Simulation summary

HSE06 predicts that the (010) surface of Sr2GdO4 (space group Pbam) (10.0 Å film) has an ionization energy of 4.54 eV. vdW-DF3-opt1 gives neutral V_Nb (site 2 of 5) in Nb14WFe (space group P4/mmm) (32-atom supercell) a density of states within about 0.4 eV of the Fermi level of 1.076 states/eV per atom.